Computed values

BaSn5 (space group P6/mmm); DFT-r2SCAN; nearest-neighbour Sn–Sn distance: 2.94 Å; closest Ba–Sn contact distance: 3.62 Å
SnB4S7 (space group Pmn2_1, #31); DFT-r2SCAN; pressure derivative of the band gap: -13.7 meV/GPa; calculated change in band gap per unit volumetric strain: 0.81 eV; calculated logarithmic volume derivative of the minimum direct bandgap: 0.14 eV; bulk modulus −V(∂P/∂V): 58.8 GPa